First-principles data

| Compound | Symmetry | System | Functional | Remark | Result |
|---|---|---|---|---|---|
| amorphous InGaZnO4 | - | O atom (bonded to 1 Ga and 2 Zn; 3.16 Å from the defect) at an O vacancy (charge +2; the missing O was bonded to 1 In, 1 Ga and 1 Zn; nearest metals In at 1.7 Å, Zn at 2.1 Å, Zn at 3.0 Å, Ga at 3.1 Å and Ga at 3.4 Å) | r2SCAN meta-GGA | not checked against measurements; a learned potential made the glass; includes a lasting rearrangement of the glass; without the cell's charged background, about 0.2 eV higher per unit of positive charge; with the core hole its sign may differ | initial-state O 1s binding-energy shift (relative to its element's mean in the defect-free film) -0.29 eV; initial-state O 1s binding-energy shift (relative to the same atom without the defect) 0.16 eV |
| 4H-silicon carbide | #186 | hydrogen at an interstitial site paired with a boron dopant on a silicon site (H_{i}–B_{Si}), polytype 4H, total charge Q = 0, local symmetry C_3v | HSE06 at r2SCAN's lattice | - | bond length H-C (at the defect, 96-site cell, one k-point) 1.087 Å; bond length B-H (at the defect, 96-site cell, one k-point) 1.566 Å |
| bare Mo(110) | - | reaction SiMe2(nBu)(NMe2) → SiMe2(nBu)* + NMe2* (SiMe2(nBu)(NMe2) = butyl(dimethylamino)dimethylsilane), 1.12 nm² cell | optB88-vdW//r2SCAN+rVV10 | r2SCAN+rVV10 missed its lab check on barriers; crowded by its periodic images | activation barrier (from the adsorbed state) 0.68 eV; transition-state energy (relative to the separated reactants) -0.82 eV |
| hexagonal tantalum nitride | #187 | free-standing (0001) nanofilm (thickness 0.72 nm), 5 atomic layers thick, Ta-terminated top and bottom, current in the [11-20] direction at 300 K | PBEsol + non-self-consistent spin-orbit coupling on rescaled r2SCAN geometries | not checked against measurements; functionals differ widely on its moments | ballistic conductance per width 8.16 G₀/nm; ballistic conductance per cross-sectional area 0.880 ×10¹⁵ S/m²; ratio to the bulk's ballistic conductance per area 46.3; ratio to the bulk's conductivity (at the same constant relaxation time) 45.1 |
| crystalline InGaZnO4 (R3m) at a substitutional Si doping level of 3.1×10²¹/cm³ (In-site fraction 25%) | - | Ga/Zn layer-ordered crystal, periodic neutral dopants, pristine r2SCAN cell, no SOC | HSE06 on r2SCAN geometries | not checked against measurements | dopant scattering potential for electrons (rms matrix element times cell volume, between states 1.12 Å⁻¹ apart and 2.69 eV from the band edge) 19 eV Å³ |
| bixbyite In2O3 | Ia-3 | Zn on In's site, C2-symmetric In site, charge -1 | r2SCAN meta-GGA | - | distance from Zn to O (the 2 nearest O) 2.08 Å; stretching force constant between Zn and O (the 2 nearest O) 2.1 eV/Å²; distance from Zn to O (the 3rd to 4th nearest O) 2.21 Å; stretching force constant between Zn and O (the 3rd to 4th nearest O) -0.1 eV/Å²; distance from Zn to O (the 5th to 6th nearest O) 2.25 Å; stretching force constant between Zn and O (the 5th to 6th nearest O) -0.1 eV/Å² |
| amorphous In-Ga-Zn oxide (In:Ga:Zn = 1:4:1) | - | O atom (bonded to 3 Ga; 2.35 Å from the defect) at interstitial H (charge -1; as a hydroxyl; nearest metals Ga at 2.4 Å, Ga at 2.5 Å, Ga at 2.9 Å, In at 3.1 Å and Ga at 3.3 Å) | r2SCAN meta-GGA | not checked against measurements; a learned potential made the glass; metals trap two of the electrons, and in HSE06 such forms are almost never as stable as charge +1; without the cell's charged background, about 0.2 eV higher per unit of positive charge; with the core hole its sign may differ | initial-state O 1s binding-energy shift (relative to its element's mean in the defect-free film) -0.82 eV; initial-state O 1s binding-energy shift (relative to the same atom without the defect) -0.06 eV |
| amorphous Al2O3 with 7.2 OH per 100 Å² of surface | - | reaction OH* + pyrrole → NC4H4* + H2O, cell footprint 1.11 nm² | rev-vdW-DF2//r2SCAN+rVV10 | r2SCAN+rVV10 missed its lab check on barriers; one patch of a glass that a learned potential made; other bonds change too; the slab has a lower form | transition-state energy (relative to the separated reactants) 0.17 eV |
| a free-standing (-101) film of 8 cation layers cut from monoclinic (P21/c) HfO2 | - | with 3 × (O added as a peroxide) on each face per 35 Å² cell | r2SCAN+rVV10 | not checked against measurements | spacing between cation layers 1 and 2 (counted from the surface, mean of both faces) 2.046 Å; spacing between cation layers 2 and 3 (counted from the surface, mean of both faces) 1.988 Å; spacing between cation layers 3 and 4 (counted from the surface, mean of both faces) 1.972 Å; spacing between cation layers 4 and 5 (counted from the surface, mean of both faces) 1.976 Å |
| Pt | Fm-3m | Ge on Pt's site at the coherent twin boundary on (111) | r2SCAN meta-GGA | not checked against measurements | segregation energy (on the site nearest the fault plane, negative if bound) -0.021 eV |
| amorphous Ga-Zn oxide (Ga:Zn = 1:2) | - | O atom (bonded to 2 Ga and 1 Zn at 1.81 to 2.05 Å), defect-free, quenched sample 1 | r2SCAN meta-GGA | such values missed their lab check; a learned potential made the glass | quadrupole coupling C_Q of ¹⁷O 3.71 MHz; field-gradient asymmetry η 0.53 |
| amorphous In-Ga-Zn oxide (In:Ga:Zn = 2:1:2) | - | Zn atom (bonded to 4 O; to 5 O without the defect; 3.84 Å from the defect) at an O vacancy (charge 0; the missing O was bonded to 1 In and 2 Ga; nearest metals Ga at 1.6 Å, Ga at 1.6 Å, In at 2.7 Å, Ga at 3.2 Å and Zn at 3.3 Å) | r2SCAN meta-GGA | not checked against measurements; a learned potential made the glass; with the core hole its sign may differ | initial-state Zn 1s binding-energy shift (relative to its element's mean in the defect-free film) -0.23 eV; initial-state Zn 1s binding-energy shift (relative to the same atom without the defect) 0.08 eV |
| magnesium-doped HfO2 in the polar Pca2_1 phase, Mg on 3.12% of cation sites with compensating V_O on 1.56% of O sites | - | biaxially strained (-3%) (111) film, single Hf31MgO63 SQS, coherent polarization reversal, O-crossing path through Pbcm (cation planes traversed) | DFT-LDA | the same calculation in r2SCAN+rVV10 missed its lab check; real films switch at far lower fields | intrinsic coercive field from the path's steepest slope (forward) 16.6 MV/cm; intrinsic coercive field from the path's steepest slope (backward) 17.0 MV/cm |
| gaseous IrBr2 | - | name: iridium dibromide | ωB97M-V without VV10//ωB97X-D3(BJ) | - | dipole moment 0.00 D |
| methylated amorphous SiO2 (a model of SiOCH), with 2.8 Si-CH3 and 1.4 OH per nm² | - | acetone adsorbed, 1.45 nm² cell | transition-state theory on optB88-vdW//r2SCAN+rVV10 | not checked against measurements; one patch of a glass that a learned potential made; the slab may have a lower form | Arrhenius activation energy of molecular desorption (250 °C) 0.87 eV; log10 of the rate constant of molecular desorption in s⁻¹ (150 °C) 6.5; log10 of the rate constant of molecular desorption in s⁻¹ (250 °C) 8.5; log10 of the rate constant of molecular desorption in s⁻¹ (350 °C) 9.8; log10 of the rate constant of molecular desorption in s⁻¹ (450 °C) 10.7 |
| a single Ru adatom on Ru(0001) under 3% of biaxial tension | - | - | transition-state theory on PBEsol with r2SCAN+rVV10's prefactor | not checked against measurements | rate per path of hopping in the easiest direction (25 °C) 54 s⁻¹; rate per path of hopping in the easiest direction (100 °C) 8000 s⁻¹; rate per path of hopping in the easiest direction (250 °C) 2.4e+06 s⁻¹; rate per path of hopping in the easiest direction (400 °C) 5.7e+07 s⁻¹ |